Calculated properties

crystal & expt. & method & remark & result \\
\hline
rock salt-type KCl(110) covered by Ti(0001) & - & r2SCAN+rVV10 with HSE06 band edges & - & electron Schottky barrier 1.31 eV \\
ZrC deposited on 3C-SiC(110) & - & r2SCAN with HSE06 band edges & this method failed its lab check & electron Schottky barrier 0.49 eV; hole Schottky barrier 1.73 eV \\
PbSn$_{0.5}$Ti$_{0.5}$O$_{3}$/La$_{0.5}$Bi$_{0.5}$ScO$_{3}$ heterostructure on a (001) KSbO$_{3}$ substrate & - & a dielectric-dependent hybrid with spin–orbit coupling & - & VBO (PbSn$_{0.5}$Ti$_{0.5}$O$_{3}$ relative to La$_{0.5}$Bi$_{0.5}$ScO$_{3}$) -0.054 eV; calculated E$_{g}$(PbSn$_{0.5}$Ti$_{0.5}$O$_{3}$) 3.208 eV; calculated E$_{g}$(La$_{0.5}$Bi$_{0.5}$ScO$_{3}$) 3.790 eV \\
Ni(111) on C(110) (diamond structure) & - & r2SCAN+rVV10 & - & interfacial separation 1.78 angstrom \\
SrCaSn(001) with an In(101) overlayer & - & r2SCAN+rVV10 & - & minimum interfacial distance 2.87 angstrom; interfacial dipole energy 1.37 eV \\
a-Al$_{2}$O$_{3}$ with a crystalline Pt$_{3}$Nb overlayer, with 2 O/nm² at the interface & - & r2SCAN & a learned potential made the glass & metal work function after separation from the dielectric 5.263 eV; work of separation W$_{sep}$ without relaxation 2.444 J/m² \\
GaAs(100) with a Ni(100) overlayer & Ni on GaAs: Schottky barrier for electrons = 0.79 eV ((110) face, 300 K, n-type, chemically etched surface, I-V), Schottky barrier for holes = 0.62 eV (p-type, I-V) & r2SCAN+rVV10 with HSE06 band edges & this method failed a lab check: a barrier's change between two metals on one substrate & electron Schottky barrier 1.10 eV; hole Schottky barrier 0.20 eV \\
ZnMgS (Zn fraction 0.5625)/ZnMgS (Zn fraction 0.75) heterostructure on a (001) Zn$_{0.5625}$Mg$_{0.4375}$S substrate & - & HSE06 with spin–orbit coupling & - & CBO (Zn$_{0.75}$Mg$_{0.25}$S relative to Zn$_{0.5625}$Mg$_{0.4375}$S) -0.082 eV; VBO (Zn$_{0.5625}$Mg$_{0.4375}$S relative to Zn$_{0.75}$Mg$_{0.25}$S) -0.188 eV; calculated E$_{g}$(Zn$_{0.5625}$Mg$_{0.4375}$S) 3.785 eV; calculated E$_{g}$(Zn$_{0.75}$Mg$_{0.25}$S) 3.514 eV \\
La$_{2}$O$_{2}$Te(103)/Rb$_{2}$O(111) junction & - & r2SCAN+rVV10 with HSE06 band edges & - & VBO (La$_{2}$O$_{2}$Te relative to Rb$_{2}$O) -0.31 eV; CBO (La$_{2}$O$_{2}$Te relative to Rb$_{2}$O) -0.44 eV \\
BiSe$_{2}$(100) with a GaSb(110) overlayer & - & r2SCAN+rVV10 & - & work of separation per unit area 1.08 J/m²; minimum interfacial distance 2.40 angstrom; interfacial dipole energy 0.24 eV \\
La0.5Bi0.5InO3/KTaO3 on KTaO3(001) & - & a dielectric-dependent hybrid with spin–orbit coupling & - & VBO (La$_{0.5}$Bi$_{0.5}$InO$_{3}$ relative to KTaO$_{3}$) 0.841 eV; calculated E$_{g}$(La$_{0.5}$Bi$_{0.5}$InO$_{3}$) 4.017 eV; calculated E$_{g}$(KTaO$_{3}$) 3.775 eV \\
CdSnAs$_{2}$(100) with a CuAlTe$_{2}$(001) overlayer, fit 2 & - & r2SCAN+rVV10 & - & work of separation per unit interface area 1.78 J/m²; minimum distance across the interface 2.35 angstrom; dipole at the interface 0.96 eV \\
Si$_{2}$N$_{2}$O(100) with a FeF$_{2}$(101) overlayer & - & r2SCAN+rVV10 & - & minimum interfacial distance 1.64 angstrom \\
KDyS$_{2}$(10-14) with a Fe(110) overlayer & - & r2SCAN+rVV10 & - & minimum interfacial distance 2.37 angstrom; interfacial dipole energy 2.16 eV \\
amorphous Si0.7In0.3O1.85 on 4H-SiC & - & dielectric-dependent PBE0 & a learned potential made the glass & calculated E$_{g}$,ins 6.377 eV \\
As$_{2}$Te$_{3}$(100) with a Hf$_{3}$Ge$_{2}$(111) overlayer & - & r2SCAN+rVV10 with HSE06 band edges & this method failed a lab check: a barrier's change between two metals on one substrate & electron Schottky barrier 0.21 eV; hole Schottky barrier 0.46 eV \\